r2SCAN with spin-orbit coupling run on AlBiTeO6 (No. 149) finished: E_g (r2SCAN+SOC) = 2.51 eV
r2SCAN with spin-orbit coupling run on TcZnO3F3 (No. 31) finished: E_g (r2SCAN+SOC) = 2.83 eV
r2SCAN with spin-orbit coupling run on BiInF8 (P-1) finished: E_g (r2SCAN+SOC) = 3.08 eV